{"compound": "amorphous HfO2 with a surface OH density of 6.7 nm⁻²", "system": "surface Hf atom (bonded to 6 O, and to O of the adsorbate; 3.3 Å below the adsorbate-free surface's top heavy atom; one of 2 alike) beside intact adsorbed hexafluoroacetylacetone (enol), surface concentration Γ = 0.84 nm⁻²", "method": "HSE06 ΔSCF on r²SCAN+rVV10 geometries", "remark": "its lab check passed, but had no case like this; one small patch, and a learned potential made the glass; at best metastable, as a reacted form is lower; a bond of the surface opens; less sure for a transition metal in a compound", "Hf 4f7/2 core-level shift with respect to the substrate line [eV]": 0.53}